{"formula": "Fe3O4", "sg": "No. 141", "case": "point defect Ir_{Fe} (6-fold site), substitution level 1/12", "xc": "r2SCAN meta-GGA", "lattice constant a [angstrom]": 5.981, "lattice constant c [angstrom]": 8.475, "avg. dopant–NN distance (6 neighbors) [angstrom]": 2.053, "change in average atomic volume [%]": 0.478}